Simulation summary

Si (elemental silicon), substitutional Ga atom paired with Fe at an interstitial site, charge +1, spin 2, about Cs symmetry, nucleus: Si with 3 Si at 2.35 to 2.40 Å, 1 Ga at 2.49 Å and 1 Fe at 2.62 Å, 2.62 Å from the atom with the most spin, mean of 2 alike by DD-PBE0 on HSE06 geometries (remark: the isotropic part lacks core polarization) -> isotropic hyperfine constant a(²⁹Si) -8.01 MHz, ²⁹Si anisotropic hyperfine parameter b (with A∥ = a + 2b) -3.31 MHz